DFT results

Calculations on EuO<sub>6</sub>SnTe (P312) with r2SCAN meta-GGA yield a nearest neighbours (Te–O) of 1.96 Å, a nearest neighbours (Sn–O) of 2.07 Å and a nearest neighbours (Eu–O) of 2.50 Å.
With r2SCAN meta-GGA, we obtain for AlHf<sub>2</sub>Ti (Pmma) a nearest neighbours (Al–Al) of 2.66 Å, a nearest neighbours (Ti–Ti) of 2.76 Å, a nearest neighbours (Hf–Ti) of 2.91 Å and a nearest neighbours (Hf–Al) of 2.93 Å.
Calculations on C<sub>3</sub>Yb<sub>2</sub> (I-43d) with r2SCAN meta-GGA yield a nearest neighbours (C–C) of 1.31 Å and a nearest neighbours (Yb–C) of 2.51 Å.
With r2SCAN meta-GGA, we obtain for H<sub>6</sub>OsRa<sub>2</sub> (Fm-3m) a nearest neighbours (Os–H) of 1.73 Å and a nearest neighbours (Ra–H) of 2.95 Å.